Calculated properties

* ZrTi2C3 (I4/mmm): PBEsol (remark: doubtful) Drude ħω_p (ab-plane component) 2.774 eV
* HfZr2C3 (P-3m1): r2SCAN (remark: doubtful) Drude ħω_p (ab-plane component) 3.388 eV